Calculated properties

Within r²SCAN molecular dynamics, the recoil ejection of Zr from the surface of bare m-ZrO2(-111) surface (Zr recoil perpendicular to and away from the surface, site 0.90 Å below the outermost atom, 6 Zr–O surface bonds, cell area 1.33 nm², 0 K) (remark: not checked against measurements; the free atom's calculated spin isn't the real one's) is found to have an outward E_kin of ZrO2 after escape (estimate for 18.23 eV recoil) of 0.41 eV, an outward E_kin of ZrO2 after escape (estimate for 21.85 eV recoil) of 2.54 eV, an outward E_kin of ZrO2 after escape (estimate for 26.38 eV recoil) of 5.16 eV and an outward E_kin of ZrO after escape (estimate for 33.33 eV recoil) of 8.44 eV.